Calculated properties

Si at the Σ11 (332)[1-10] symmetric tilt grain boundary in bcc W, substituting on the most open W site, one solute atom per 0.94 nm² / r2SCAN (remark: this method missed its lab check) / segregation energy from a substitutional site in bulk W (negative if bound): -0.51 eV